Computed values

MnBiS<sub>2</sub>Br in C2/m was studied in r2SCAN+rVV10, where its volume equals 23.2 Å³ per atom.